TaMoSiC3 (P3m1) / PBEsol+DMFT / largest lasting moment of a d shell in the paramagnet 0.285 μB / largest instantaneous moment of a d shell 1.767 μB / mass enhancement of the quasiparticles 1.161
C15b MgCu4Sn, ε_biax = +2% in the (001) plane / PET-OMAD-S (machine-learned potential) (remark: without LO-TO splitting) / top optical phonon 294 cm⁻¹
La2Ir2Zn (Immm) / PET-OMat-S (machine-learned potential) (remark: without LO-TO splitting) / top optical phonon 200 cm⁻¹
Co3PtN (Pm-3m) / DFT-PBEsol / energy of formation -0.08 eV per atom
ordered AlSb0.6As0.4 (Cm), ε_biax = +1.5% in the (001) plane / BEEF-vdW / energy relative to the unstrained cell 3.806 meV/atom / mean in-plane stress, positive in tension 1.458 GPa
ScW (P4/nmm), fixed TiW cell / DFT (r2SCAN) / mean distance to the nearest neighbour 2.691 Å / mean distance from the Sc site to its 14 nearest neighbours 3.001 Å
LuCo2BGe (I4mm) / DFT (r2SCAN) / density of states within about 0.2 eV of the Fermi level 0.392 states/eV per atom / Drude plasma energy (mean over directions) 4.814 eV / Drude plasma energy (in the basal plane) 3.962 eV / Drude plasma energy (along c) 6.176 eV / resistivity times mean free path, ρλ (mean over directions) 11.72 10⁻¹⁶ Ω m² / resistivity times mean free path, ρλ (in the basal plane) 17.10 10⁻¹⁶ Ω m²
Ir5Co (P4/mmm) / PBEsol+DMFT / largest lasting moment of a d shell in the paramagnet 0.621 μB / largest instantaneous moment of a d shell 1.595 μB / mass enhancement of the quasiparticles 1.429
ordered Sn0.4Si0.6 (Imm2), at 6 GPa / DFT (r2SCAN) / longest distance from Si to its first shell of neighbours 2.530 Å / change in volume -7.166 %
Ga2AlAsSb2 (P3m1) / DFT-PBEsol / energy of formation -0.16 eV per atom
HfTiSi (I4/mmm) / MACE-MPA-0 (machine-learned potential) / bulk modulus 153 GPa
zinc-blende GaN (F-43m), +2% biaxial strain in the (110) plane / PET-OMat-S (machine-learned potential) / energy relative to the unstrained cell 10.72 meV/atom / mean in-plane stress, positive in tension 7.104 GPa
Sc2InAl3N6 (P-3m1), +0.8% biaxial strain in the (0001) plane / GAM / volume 10.4 Å³ per atom
Al3NP2 (P-4m2), +3% [001] uniaxial strain / DFT-PBEsol / lowest optical phonon at the zone centre (negative if imaginary) 91.51 cm⁻¹ / mean lattice thermal conductivity at 300 K 26.86 W/(m K) / lattice thermal conductivity across the c axis at 300 K 31.38 W/(m K) / lattice thermal conductivity along the c axis at 300 K 17.84 W/(m K) / mean lattice thermal conductivity at 300 K with a single isotope of each element 26.86 W/(m K)
TaRu5 (P-62m) / r2SCAN+rVV10 / volume 14.1 Å³ per atom
V3Mo2Pd (P4/mmm) / DFT (r2SCAN) / density of states within about 0.2 eV of the Fermi level 1.006 states/eV per atom / Drude plasma energy (mean over directions) 4.007 eV / Drude plasma energy (in the basal plane) 3.983 eV / Drude plasma energy (along c) 4.056 eV / resistivity times mean free path, ρλ (mean over directions) 11.20 10⁻¹⁶ Ω m² / resistivity times mean free path, ρλ (in the basal plane) 10.91 10⁻¹⁶ Ω m²